Calculated properties

According to SevenNet-0 (machine-learned potential), Sr3Al2O6 (space group I4/mmm) (+1.2% biaxial strain in the (100) plane) has an energy relative to the unstrained cell of 1.964 meV/atom and a mean in-plane stress, positive in tension of 1.942 GPa.